Calculated properties

NbS in P-6m2 was studied in r2SCAN (remark: not checked against measurements), where its (ħω_p,a)² equals 30.2 eV² and its cc component of the squared intraband plasma frequency, (ħω_p,cc)² equals 50.8 eV².
tetragonal YRh₂Si₂ in I4/mmm was studied in PBEsol (remark: not checked against measurements), where its (ħω_p,a)² equals 13.8 eV² and its cc component of the squared intraband plasma frequency, (ħω_p,cc)² equals 28.3 eV².
CrB-type niobium monoboride in Cmcm was studied in RPBE (remark: not checked against measurements), where its (ħω_p,a)² equals 16.4 eV², its squared Drude plasma frequency (ħω_p)² along b equals 24.8 eV² and its cc component of the squared intraband plasma frequency, (ħω_p,cc)² equals 25.8 eV².
Within r2SCAN, D022 TaPd₃ in I4/mmm (remark: not checked against measurements) is found to have a (ħω_p,a)² of 23.0 eV² and a cc component of the squared intraband plasma frequency, (ħω_p,cc)² of 16.5 eV².
θ-CuGa₂ was studied in RPBE (remark: not checked against measurements), where its (ħω_p,a)² equals 66.1 eV² and its cc component of the squared intraband plasma frequency, (ħω_p,cc)² equals 48.2 eV².
L12 Pt₃Ag was studied in PBEsol (remark: not checked against measurements), where its squared free-carrier (Drude) plasma energy equals 43.6 eV².
tetragonal V₃B₂ in P4/mbm was studied in RPBE (remark: not checked against measurements), where its (ħω_p,a)² equals 12.5 eV² and its cc component of the squared intraband plasma frequency, (ħω_p,cc)² equals 21.2 eV².